Within HSE06 on r2SCAN geometries, an O atom (bonded to 1 In, 1 Ga and 1 Zn; 2.91 Å from the defect) at interstitial H (charge -1; as H on metal; nearest metals Ga at 1.5 Å, Ga at 3.2 Å and In at 4.0 Å) in amorphous InGaZnO4 of low density (4.75 g/cm³) (remark: such values missed their lab check; a learned potential made the glass; usually not the lowest form at this charge) is found to have a quadrupole coupling C_Q of ¹⁷O of 4.96 MHz.